DFT results

monoclinic CaCu2S3SeSi in Cm, monoclinic by DFT-PBEsol => hole mass (harmonic mean over directions) 0.658 m_e, shear modulus (Hill average) 18.65 GPa, Young's modulus (Hill average) 51.19 GPa, Poisson's ratio (Hill average) 0.373, longitudinal speed of sound in a polycrystal 4.890 km/s
trigonal AgF6RbSi in P312, trigonal by hybrid DFT (HSE06) (remark: doubtful) => hole mass (harmonic mean over directions) 8.402 m_e
stibnite (antimony(III) sulfide), -0.75% uniaxial strain along [001] by r2SCAN+D3(BJ) => hole mass (harmonic mean over directions) 0.729 m_e, energy relative to the unstrained cell 0.200 meV/atom, uniaxial stress, positive in tension -0.299 GPa
monoclinic BrIrTe in C2/m, monoclinic by DFT (LDA) => hole mass (harmonic mean over directions) 0.827 m_e
triclinic BiCd2GeP3Si in P1, triclinic by DFT (r2SCAN) => hole mass (harmonic mean over directions) 0.148 m_e
Cs2ScI5 in P4/mmm, +0.75% uniaxial strain along [001] by MS-PBEl (remark: doubtful) => hole mass (harmonic mean over directions) 1.245 m_e
3R-CuLaO2, -1.5% biaxial strain in the (11-20) plane by hybrid DFT (HSE06) (remark: doubtful) => hole mass (harmonic mean over directions) 2.545 m_e
rhombohedral La2MgO6Si in R-3, rhombohedral by DFT (LDA) => hole mass (harmonic mean over directions) 1.759 m_e
tetragonal Br2Cl2MgRb2 in I4/mmm, tetragonal by DFT-PBEsol => hole mass (harmonic mean over directions) 1.819 m_e, shear modulus (Hill average) 9.78 GPa, Young's modulus (Hill average) 25.35 GPa, elastic constant C11 42.35 GPa, elastic constant C12 13.00 GPa
rhombohedral magnesium lutetium tantalum oxide (Mg2LuTaO6) in R3, rhombohedral by DFT (r2SCAN) (remark: doubtful) => hole mass (harmonic mean over directions) 1.965 m_e
trigonal Cd3Mg3S4Se2 in P3m1, trigonal, +3% biaxial strain in the (0001) plane, other dimensions held by DFT (r2SCAN) => hole mass (harmonic mean over directions) 0.544 m_e, energy relative to the unstrained cell 16.43 meV/atom, mean in-plane stress, positive in tension 3.441 GPa
monoclinic C7H8N4Te in P21, monoclinic, -2% biaxial strain in the (010) plane by r2SCAN+D3(BJ) => hole mass (harmonic mean over directions) 3.257 m_e
monoclinic Ba2O12Pd2SeTe in C2, monoclinic by DFT-PBEsol => hole mass (harmonic mean over directions) 3.349 m_e, shear modulus (Hill average) 41.46 GPa, Young's modulus (Hill average) 109.5 GPa, Poisson's ratio (Hill average) 0.321, longitudinal speed of sound in a polycrystal 5.300 km/s
monoclinic barium potassium bismuth telluride (BaKBiTe3) in P21/m, monoclinic, on the lattice of BaAgBiTe3 by DFT (r2SCAN) => hole mass (harmonic mean over directions) 0.180 m_e
triclinic Br5ClCsInPb in P1, triclinic by DFT-PBEsol (remark: doubtful) => hole mass (harmonic mean over directions) 2.040 m_e
triclinic C4F2O2Tl in P-1, triclinic, +1.5% uniaxial strain along [010], other dimensions held by DFT-PBEsol (remark: doubtful) => hole mass (harmonic mean over directions) 3.038 m_e
orthorhombic AgHgIS in Pmma, orthorhombic by LMBJ => hole mass (harmonic mean over directions) 1.461 m_e
Sr2SeI2 in P-3m1 by r2SCAN+D3(BJ) => hole mass (harmonic mean over directions) 0.719 m_e, median energy of the optical transitions 7.083 eV
tetragonal B2CSe in I-42d, tetragonal, on the lattice of B2CS by AM05 => hole mass (harmonic mean over directions) 0.335 m_e
C18H10F2N2 in P21/c by rVV10 (remark: doubtful) => hole mass (harmonic mean over directions) 5.964 m_e
monoclinic Al15Ge5La3O37 in Cc, monoclinic by DFT (r2SCAN) (remark: doubtful: the cell isn't fully relaxed) => hole mass (harmonic mean over directions) 3.625 m_e
hexagonal calcium palladium oxide (CaPdO3) in P63/mmc, hexagonal, at 12 GPa by mBJ => hole mass (harmonic mean over directions) 2.396 m_e
In3Al3P4As2 in P3m1, +3% biaxial strain in the (0001) plane by DFT-PBEsol => hole mass (harmonic mean over directions) 0.205 m_e, energy relative to the unstrained cell 18.51 meV/atom, mean in-plane stress, positive in tension 4.127 GPa
trigonal Hf2S5SeZr in P3m1, trigonal by rev-vdW-DF2 => hole mass (harmonic mean over directions) 0.303 m_e, median energy of the optical transitions 3.310 eV